formula; symmetry; case; theory; calculated HOMO-LUMO energy gap ΔE_HL [eV]
ScAsS; P4/nmm, No. 129; -; HSE; 0.000
RuAl2; Fddd, No. 70; Fe atom occupying a Ru lattice site (FeRu), 1 in 16; r²SCAN; 0.165